DFT results

Calculations on an In atom (bonded to 5 O; to 6 O without the defect; 2.42 Å from the defect) at an O vacancy (charge +2; the missing O was bonded to 2 In, 1 Ga and 1 Zn; nearest metals Zn at 2.0 Å, In at 2.4 Å, Ga at 2.6 Å, In at 2.8 Å and Zn at 3.2 Å) in melt-quenched amorphous InGaZnO4 (quench rate 3 K/ps) with HSE06 on r2SCAN geometries (remark: such values missed their lab check, which had only other elements; a learned potential made the glass) yield a quadrupole coupling C_Q of ¹¹⁵In of 275 MHz.